DFT results

* TaCrSrBaO₆ in F-43m: DFT (r2SCAN) (remark: not the ground state) highest zone-centre vibration of the computed cell 826.7 cm⁻¹, largest spin moment on one atom 2.523 μB, energy of mixing from Sr2CrTaO6 and Ba2CrTaO6 in the I4/m structure 7.920 meV/atom
* Zn₂Rb₃KSe₄ in Cm: hybrid DFT (HSE06) highest zone-centre vibration of the computed cell 216.7 cm⁻¹, energy of mixing from K2ZnSe2 and Rb2ZnSe2 in the Ibam structure 2.453 meV/atom
* TiZrBa₂O₆ in Fm-3m: DFT (r2SCAN) highest zone-centre vibration of the computed cell 779.8 cm⁻¹
* ZnMnSr₂O₂Se₂ in Cm: hybrid DFT (HSE06) highest zone-centre vibration of the computed cell 611.4 cm⁻¹, largest spin moment on one atom 4.040 μB
* NbScCaBaO₆ in F-43m: MACE-MPA-0 (machine-learned potential) highest zone-centre vibration of the computed cell 808.0 cm⁻¹
* MgCN2 in R-3m: rVV10 highest zone-centre vibration of the computed cell 2070 cm⁻¹
* TaCu₃Se₂STe in Cm: DFT-PBEsol highest zone-centre vibration of the computed cell 399.5 cm⁻¹, energy of mixing from Cu3TaS3Te and Cu3TaSe3Te in the R3m structure -0.914 meV/atom
* LaSeO in Cmce: DFT (r2SCAN) highest zone-centre vibration of the computed cell 477.5 cm⁻¹
* GaAlBaSiSe₆ in P1: DFT (r2SCAN) highest zone-centre vibration of the computed cell 437.2 cm⁻¹, energy of mixing from BaGa2SiSe6 and BaAl2SiSe6 in the P1 structure 1.163 meV/atom
* Mg2CoPtSb2 in P-4m2: PET-OMat-S (machine-learned potential) highest zone-centre vibration of the computed cell 281.9 cm⁻¹, energy of mixing from MgCoSb and MgPtSb in the F-43m structure -8.305 meV/atom
* HgCu₂BrCl₂I in P1: hybrid DFT (HSE06) highest zone-centre vibration of the computed cell 214.6 cm⁻¹, energy of mixing from Cu2HgBr3I and Cu2HgCl3I in the P1 structure 0.604 meV/atom
* calcium disilicide (CaSi₂) in P4₃32: DFT-PBEsol highest zone-centre vibration of the computed cell 459.9 cm⁻¹
* ordered HgCl₁.₅I₀.₅ in Pmm2: r2SCAN+D3(BJ) highest zone-centre vibration of the computed cell 275.6 cm⁻¹
* ZnAg₂GeS₄ in Pc: DFT (r2SCAN) highest zone-centre vibration of the computed cell 385.9 cm⁻¹
* Ba4AsBr2Cl3 in Imm2: DFT (r2SCAN) highest zone-centre vibration of the computed cell 164.8 cm⁻¹, energy of mixing from Ba4AsBr5 and Ba4AsCl5 in the Immm structure 8.108 meV/atom
* SnCdNa₂S₄ in I-4: DFT-PBEsol highest zone-centre vibration of the computed cell 343.5 cm⁻¹
* A15 SnZr₃: SevenNet-l3i5 (machine-learned potential) highest zone-centre vibration of the computed cell 146.1 cm⁻¹
* Pb₂BaTe₃ in Immm: DFT (r2SCAN) highest zone-centre vibration of the computed cell 135.8 cm⁻¹
* CoSbS in Pca21: hybrid DFT (HSE06) highest zone-centre vibration of the computed cell 384.5 cm⁻¹
* AlFeMn₂ in P4/mmm: SevenNet-0 (machine-learned potential) highest zone-centre vibration of the computed cell 317.9 cm⁻¹
* Ag₂MgSe₄ in I4₁/a: DFT (r2SCAN) highest zone-centre vibration of the computed cell 243.7 cm⁻¹
* GaInSbAs in Cc: PET-MAD-S 1.6 (machine-learned potential) highest zone-centre vibration of the computed cell 240.3 cm⁻¹, energy of mixing from InGaAs2 and InGaSb2 in the I-42d structure 14.75 meV/atom
* zirconium monoboride (ZrB) in Cmcm: MACE-MPA-0 (machine-learned potential) highest zone-centre vibration of the computed cell 485.1 cm⁻¹
* Zr3S4Se2 in P31m: rVV10 highest zone-centre vibration of the computed cell 300.4 cm⁻¹